When fluorite-type PtSn2 (space group Fm-3m) is calculated with r2SCAN+SOC, the density of states within about 0.4 eV of the Fermi level is 0.326 states/eV per atom.